{"compound": "tetragonal (P42/nmc) Hf0.5Zr0.5O2 doped with 12.5 at.% Sn (cation basis)", "system": "stress-free, Hf14Zr14Sn4O64 SQS supercell, one configuration", "method": "r2SCAN+rVV10", "average Bader charge of Sn [e]": 2.59, "average Bader charge of Hf [e]": 2.74, "average Bader charge of Zr [e]": 2.70, "average Bader charge of O [e]": -1.35}